Computed values

We ran HISS on the (101) surface of BaFe2Si2 in #139 (thickness t = 7.6 Å) (remark: doubtful: it includes the strain energy of another functional's geometry) and found that its surface energy per unit area is -0.90 J m-2.